DFT results

product complex (PC) for Co(CH2CHCH2)(CO)3 + HI → CoI(CO)3 + CH3CHCH2 (protolysis, gas phase), singlet; ωB97X-D3(BJ); Co-C distance (bond that the reaction breaks) 2.08 Å; Co-C Mayer bond order (bond that the reaction breaks) 1.21; H-I distance (bond that the reaction breaks) 3.25 Å; H-I Mayer bond order (bond that the reaction breaks) 0.00; Co-I distance (bond that the reaction forms) 2.56 Å; Co-I Mayer bond order (bond that the reaction forms) 0.77
intermediate of the gas-phase reaction CoCp(CO)2 + Si(OCH3)(OSiH3)3 → Co(CH3O)(CO)2 + Si(OSiH3)3(cyclo[CHCHCHCHCH]), singlet, with both the old and the new bonds; second reactant: a molecular model of a methoxy group; surface modeled: silica; ωB97X-D3(BJ); Co-C distance (bond that the reaction breaks) 2.04 Å; Co-C Mayer bond order (bond that the reaction breaks) 2.43; Si-O distance (bond that the reaction breaks) 1.90 Å; Si-O Mayer bond order (bond that the reaction breaks) 0.56; Co-O distance (bond that the reaction forms) 2.00 Å; Co-O Mayer bond order (bond that the reaction forms) 0.36
the gas-phase ligand exchange Co(CH2CHCH2)(CO)3 + SiH(CH3)3 → CoH(CO)3 + Si(CH2CHCH2)(CH3)3; ωB97X-D3(BJ); Co-C distance (reacting bond in the first reactant) 1.99 Å; Co-C Mayer bond order (reacting bond in the first reactant) 1.93; Hirshfeld charge on the Co in the first reactant -0.02 e; Si-H distance (reacting bond in the second reactant) 1.49 Å; Si-H Mayer bond order (reacting bond in the second reactant) 0.94; Hirshfeld charge on the Si in the second reactant 0.36 e
product complex of the gas-phase reaction CoCp2 + SiF(OSiH3)3 → CoCpF + Si(OSiH3)3(cyclo[CHCHCHCHCH]), doublet; second reactant: a molecular model of a fluoride; surface modeled: silica; ωB97X-D3(BJ); Co-C distance (bond that the reaction breaks) 2.13 Å; Co-C Mayer bond order (bond that the reaction breaks) 1.00; Si-F distance (bond that the reaction breaks) 2.61 Å; Si-F Mayer bond order (bond that the reaction breaks) 0.07; Co-F distance (bond that the reaction forms) 1.82 Å; Co-F Mayer bond order (bond that the reaction forms) 0.57